Simulation summary

Q: What does PBE give for LiGeTaO5 (C2/c, no. 15) (-1.2% uniaxial strain along [010]) (remark: doubtful)?
A: The hole mass (harmonic mean over directions) is 3.711 m_e.